{"formula": "Cu2GaBTe3Se", "sg": "P1", "xc": "HSE06", "volume [Å³/atom]": 23.3}
{"formula": "NiCu2Zn3", "sg": "#123", "xc": "PBEsol", "mean density of states in a window of roughly ±0.2 eV centred on E_F [states/eV per atom]": 0.357, "intraband plasma frequency ω_p (E ∥ c) [eV]": 8.373, "bulk resistivity × MFP, directional mean [10⁻¹⁶ Ω m²]": 8.227, "basal-plane ρλ [10⁻¹⁶ Ω m²]": 8.558, "c-axis resistivity–mean free path product [10⁻¹⁶ Ω m²]": 7.637}